* diamond (C), substitutional Au, charge -1, spin 1, about C3v symmetry, nucleus: C with 4 C at 1.48 to 1.57 Å, 2.55 Å from the atom with the most spin, mean of 3 alike: DD-PBE0 on HSE06 geometries A$_{iso}$(¹³C) 5.23 MHz, axial component b of the carbon-13 hyperfine tensor (A∥ = a + 2b) 0.73 MHz, ∫(ρ↑ − ρ↓) dV over the atom's Voronoi cell 0.015 electrons
* Co$_{2}$Si (Pnma, #62), random distribution of Si on the Co sublattice, 12.0 per 100 lattice sites, or 18% of the Co sites, begun with parallel moments, atoms at rest, averaged over directions, two spin channels in parallel: r²SCAN + Kubo-Greenwood on PBEsol geometries (remark: spin mixing could raise it; the host has few or slow carriers, so it may be off severalfold; any ferromagnetism of this host is weak, and may not be real; a cell changed shape, which a film might not allow; this functional tends to overestimate metals' moments) residual electrical resistivity 206 μΩ cm, residual electrical resistivity normalized by defect concentration 17 μΩ cm per % of sites
* wurtzite Al$_{0.67}$Sc$_{0.33}$N(0001) film sandwiched between two Mo(110) electrodes under short-circuit boundary conditions, 8 cation planes thick, ordered alloy with zigzag chains of the rarer cation, bcc Mo strained to fit the film, abrupt single-domain model, with 1/3 N removed for each outermost cation at its top interface, polarized away from the top interface: LDA on r²SCAN+rVV10 geometries (remark: not checked against measurements) out-of-plane electric field in the film (negative when opposite to the polarization) 3.2 MV/cm
* Cu2Al3 (P-3m1), antisite disorder, long-range order parameter 0.00, where 1 is ordered and 0 random: PBEsol (remark: the lattice partly rebuilt itself on relaxing; a cell changed shape, which a film might not allow; not fully relaxed) rms displacement u$_{rms}$ of atoms from their lattice sites 0.85 Å, max. principal strain vs. ideal crystal of equal volume, any cell, ±2 % points 4.8 %
* W2 supported on trimethylsilylated α-cristobalite SiO$_{2}$(101) with OSiMe3 and OH surface densities of 2.4 and 2.4 nm⁻², respectively, unreacted with the surface: r²SCAN+rVV10 (remark: this method missed its lab check; may include a change of the surface itself; an atom lies within the surface; rests on an intact structure that is metastable against reacting with the surface) energy of the non-flat (heaped or upright) geometry referenced to the flat-lying geometry 0.03 eV
* gas-phase dissociative electron attachment e⁻ + SbH(iPr)2 → SbH(iPr) + iPr⁻: B2GP-PLYP-D3(BJ)//ωB97X-D3(BJ) (remark: not checked against measurements) thermochemical threshold E$_{th}$(0 K) 2.50 eV
* Si, Te–Sn complex (Te$_{\mathrm{Si}}$–Sn$_{\mathrm{Si}}$), charge +1, spin 1/2, about C3v symmetry, nucleus: Si with 4 Si at 2.35 to 2.36 Å, 5.76 Å from the atom with the most spin, mean of 6 alike: PBEsol on HSE06 geometries (remark: probably depends on the cell's size; the isotropic part lacks core polarization) ²⁹Si isotropic hyperfine coupling constant -19.5 MHz, b(²⁹Si) (A∥ = a + 2b) -0.28 MHz
* Bi segregated to the coincidence interface between Cu(111) and Al-terminated wurtzite AlN(0001), one solute atom per 0.72 nm², matched at 13:9 surface cells, rotated by 13.9°, AlN strained by -2.2% and -2.2%: RPBE (remark: the same calculation in r2SCAN missed its lab check; an idealized interface, with no sites tried inside the AlN; the conductor would break within itself first) effect of solute on work of separation, per solute atom, Rice-Wang (positive = cohesion-enhancing, negative = embrittling), Cu-side fracture surface carrying the solute -1.45 eV
* reduced-density amorphous InGaZnO$_{4}$ (ρ = 5.53 g cm⁻³), H atom (of a hydroxyl; nearest O at 0.967 and 2.52 Å; its O has In at 2.18 Å (which has 6 O), In at 2.25 Å (6 O)) at interstitial H (charge +1; as a hydroxyl; nearest metals In at 2.7 Å, In at 2.8 Å, In at 3.0 Å, Ga at 3.2 Å and Ga at 3.3 Å): LAK on r²SCAN geometries (remark: such values missed their lab check, which had only other elements; a learned potential made the glass; includes a lasting rearrangement of the glass) ²H quadrupole coupling C_Q (eQV_zz/h) 0.304 MHz, quadrupolar asymmetry 0.02
* ordered inverse spinel O$_{4}$SnZn$_{2}$ (P4$_{1}$22, #91), Sn-site Pt: DD-RSH-CAM (remark: spin-orbit coupling matters here, and is left out; less sure for a partly filled d or f shell; the carriers may be the host's own; a charge may not be stable; the host's gap may be too wide) (1+/0) charge transition level above the VBM 1.59 eV, (1+/0) charge transition level below the CBM 3.19 eV
* the gas-phase dissociative ionization e⁻ + Hf(MeCp)(NMe2) → Hf(MeCp) + NMe2⁺ (rearranged) + 2 e⁻: ωB97M-V//ωB97X-D3(BJ) (remark: not checked against measurements; a ground state's spin is unsure; spin-contaminated) thermochemical threshold E$_{th}$(0 K) 9.61 eV
* oxygen vacancy with 2 incorporated hydrogen atoms near the interface of amorphous La$_{2}$O$_{3}$ on amorphous SiO$_{2}$, 1.8 Å into the amorphous La2O3 from interface 1: r²SCAN (remark: one site in one model; the same calculation in HSE06 missed its lab check) E(0/-1) − E$_{V}$, with E$_{V}$ of amorphous La$_{2}$O$_{3}$ 3.52 eV
* SiMe3(NHSiMe3) adsorbed on bare Ti(0001), coverage 0.84 per nm², intact: r²SCAN+rVV10 (remark: the slab's magnetism is unchecked; the slab's magnetism is probably much exaggerated; at best metastable, as a reacted form is lower in r2SCAN+rVV10; some Bader basins are ill defined) Q$_{Bader}$(adsorbate), net -0.34 e
* bare Pd(111), Cl atom (bonded to Mo, and to Pd of the surface; one of 2 alike) of intact adsorbed MoO2Cl2, coverage 0.95 per nm²: RPBE ΔSCF on r²SCAN+rVV10 geometries (remark: its lab check passed, but had no case like this; at best metastable, as a reacted form is lower) Cl 2p3/2 core-level binding energy (CLBE, Fermi-level reference, aligned to one measured peak) 198.23 eV
* Ir(hfac)(CO)2 adsorbed on Ir(211) precovered with 7.7 O per nm², 1.82 nm² cell, hfac: hexafluoroacetylacetonate: RPBE//rev-vdW-DF2 (remark: the same calculation in rev-vdW-DF2 missed its lab check on clean surfaces; an adsorbed state may be short-lived; it binds differently on the clean surface) coverage-induced change in adsorption energy from the clean surface (positive if weaker) 2.65 eV
* LaAlO$_{3}$ (amorphous), reaction Al-O + CH3OH → Al-OCH3 + H-O of one molecule with one Al-O bond, at one 1.75 Å bond picked as typical, with the attacked Al bonded to 4 O, and the leaving O to 2 Al and 2 La at angles of 85°, 121° and 126° to the bond, at the transition state: r²SCAN+rVV10 (remark: a learned potential made the glass; other bonds change too; the attacked bond doesn't fully break; a higher saddle may lie on the way) partial charge of the attacked aluminum from Bader analysis 2.49 e, partial charge (Bader) on the leaving O -1.49 e, net Bader charge on the reacting molecule's O -1.30 e, q$_{Bader}$(transferred H) 0.62 e
* CaF$_{2}$ (Fm$\bar{3}$m, #225), F–La complex (F$_{\mathrm{i}}$–La$_{\mathrm{Ca}}$), in its lowest form at each charge: r²SCAN (remark: not checked against measurements) relaxation volume ΔV$_{rel}$ of the 0 charge state 14.3 Å³, lower bound over defect orientations of the formation energy change per unit tensile biaxial strain in the (001) plane, defect charge 0 -126 meV/%, biaxial strain coefficient of the defect formation energy ((001) plane, tensile positive), highest value over all orientations, charge state 0 -110 meV/%, dE_f/dε for uniaxial stress ∥ [110] (ε > 0 in tension, q = 0, min. over orientations) -33 meV/%, rate of change of the formation energy with uniaxial-stress tensile strain along [110], q = 0, highest value over orientations -29 meV/%
* CH$_{3}$(ads) on Al$_{3}$Ti(110) (Al-term., 3.6 CH$_{3}$CH(CH$_{3}$)O/nm² preadsorbed), 1.4 nm² cell: RPBE//rev-vdW-DF2 (remark: the same calculation in rev-vdW-DF2 missed its lab check on clean surfaces) adsorption energy E$_{ads}$ (negative = bound) -1.23 eV, coverage-induced change in adsorption energy from the clean surface (positive if weaker) 0.38 eV
* one Se atom on a suspended h-BN monolayer with a N-centred tetravacancy (the N and its three nearest neighbours removed), at its deepest site: r²SCAN+rVV10 (remark: bonds of the sheet break open) μ$_{anti}$,max (PAW sphere) 0.47 Bohr magnetons, m$_{max}$ in the PAW sphere 0.57 Bohr magnetons
* model 2 of the GeO$_{2}$/Ge(001) interface, O atom (bonded to 2 Ge at 1.77 to 1.80 Å with an angle of 134°; 3.5 Å from the defect's centre; 0.3 Å into the Ge from the interface) at a Ge dangling bond (backed by three Ge) (charge -1; 2.0 Å into the Ge from the interface) in a stack: r²SCAN ΔSCF on HSE06 geometries (remark: atoms' shifts narrowly missed their lab check; one small model of the interface; includes this model's interface dipole) O 1s XPS peak shift toward higher binding energy from the average position inside the amorphous GeO$_{2}$ before the defect is introduced -1.60 eV
* [CeBr(H$_{2}$O)$_{8}$]3+ in water, tricapped trigonal prismatic, singlet: B3LYP-D4/C-PCM with 12 explicit outer waters ⟨d(Ce–Br)⟩ 2.883 Å, mean cerium–oxygen distance for inner-sphere water ligands 2.475 Å, number of H-bonds donated by the solute to the outer waters 12, total number of HBs accepted from the outer solvating waters 2
* a shorted capacitor of polar (Pca21) ZrO2 (001) between N-ended WN(0001) electrodes, 8 cation planes thick, NiAs-type WN strained to fit the film, abrupt single-domain model, polarization counted from cubic fluorite: PBEsol with a finer k-mesh on r²SCAN+rVV10 geometries (remark: the same calculation in HSE06 missed its lab check; the electrode is strained by up to 6.8%; an electrode reconstructed) electron injection barrier at the electrode from which the polarization points away 0.94 eV, Schottky barrier for electrons Φ$_{Bn}$ (P toward the contact) 2.90 eV, E$_{F}$ − E$_{V}$ at the interface that the polarisation points towards 0.98 eV
* Si$_{2}$W (I4/mmm, #139), nitrogen trapped by the tungsten vacancy: RPBE on rescaled r²SCAN geometries (remark: not checked against measurements) log10 of the vacancy concentration per host atom required to trap 50% of the N at 100 °C -30.9, log10 of the vacancy concentration per host atom required to trap 50% of the N at 400 °C -17.6, log10 of the vacancy concentration per host atom required to trap 50% of the N at 800 °C -11.4
* surface step Al(acac)(CH$_{3}$)$_{2}$* → Al(CH$_{3}$)$_{2}$* + acac* on the ruthenium (10$\bar{1}$1) surface, acac: acetylacetonate: harmonic transition-state theory on rev-vdW-DF2 (remark: this method missed its lab check on barriers; the path may rise further; only an estimate, as no saddle converged) log10 of the forward rate constant in s⁻¹ at 200 °C -3.2, log10 of the forward rate constant in s⁻¹ at 300 °C -0.1, log10 of the forward rate constant in s⁻¹ at 400 °C 2.0, log10 of the site-normalized backward rate constant in s⁻¹ at unit coverages, 300 °C 3.4, log₁₀ of the surface reaction probability per collision from the gas phase at 300 °C 0.0